## interstitial H near the interface of orthorhombic HfO2(100) on amorphous SiO2, 6.4 Å into the amorphous SiO2 from interface 1, bonded to 1 O at charge +1, bonded to 1 Si at charge -1
TASK results
remark: one site in one model; a metastable level in HSE06; the H stays a proton, with its electrons on the stack's own atoms; its depth differs with its charge; the same calculation in HSE06 missed its lab check
Et − EV (0/-1, o-HfO2): 3.32 eV